compound & system & method & integrated spin density summed over all N sites [electrons] & integrated spin density summed over all Se sites [electrons] & integrated spin density summed over all Si sites [electrons] \\
\hline
beta-Si$_3$N$_4$ & Se at the N position, q = +2, S = 1/2, 3-fold coordinated N site with a mean Si–N distance of 1.73 Å, approximate C_3h symmetry & HSE & 0.46 & 0.53 & 0.00 \\